Computed values

Crystal; Space group; Case; Functional; Remark; Result
rubidium copper protactinium sulfide (RbCu2PaS4); Cmcm, No. 63; -; HSE06; -; calculated band gap 1.9 eV
strontium gadolinium tin oxide (Sr4GdSn11O16); P1, No. 1; -; r2SCAN; -; "shear modulus 17 GPa; Young's modulus 44 GPa"
ordered RhIn0.5Ga0.5 (1 0 3); P4/mmm, No. 123; -; r2SCAN+rVV10; -; surface energy 1.7 J/m²
Bi12MnO20; I222; (110) surface, slab: large; the study of adsorption in HSE06+D4 (starting from r2SCAN's structures); -; adsorption energy of NH3 by HSE06+D4 -0.70 eV
rubidium strontium antimonide (RbSrSb); P4/nmm, No. 129; -; r2SCAN+rVV10; -; bulk modulus 17 GPa
ordered In0.5Al0.5N; I-42d, No. 122; Zr-for-Al substitution (Zr_Al); a hydrogen-like model (on r2SCAN+rVV10's band mass); a hydrogen-like estimate; "Zr's donor level below the conduction-band bottom 0.03 eV; defect's deepest level, from the nearer band edge 0.03 eV"
Mo2SeS3; P3m1; -; r2SCAN+rVV10; -; "shear modulus 39 GPa; Young's modulus 94 GPa"
Ca4Sb6O19; I23, No. 197; -; r2SCAN; -; formation energy -2.1 eV per atom
BYF (BaY2F8); C2/m, No. 12; -; r2SCAN+rVV10; -; bulk modulus 93 GPa
Ba3Pt2Bi7; P2/m; (22-1) surface; r2SCAN+rVV10; -; surface energy 0.6 J/m²
lanthanum bismuth telluride (La4Bi3Te); Cmmm, No. 65; -; r2SCAN+rVV10; -; volume 36 Å³ per atom
Sr2P7Br; P2_13, No. 198; -; DD-r2SCANH with spin-orbit coupling; -; calculated band gap 3.2 eV
ZnH(OH); P3m1, No. 156; (11-20) surface; r2SCAN+rVV10; -; surface energy 0.5 J/m²
bismuth tungsten oxide (Bi2W3O12); C2/c, No. 15; -; HSE06; -; calculated band gap 4.4 eV
cesium actinium oxide (CsAcO2); R-3m, No. 166; -; r2SCAN+rVV10; -; net magnetic moment 0.0 μB per atom
strontium vanadium oxide (Sr2V3O9); Cc, No. 9; -; r2SCAN+U; -; net magnetic moment 0.0 μB per atom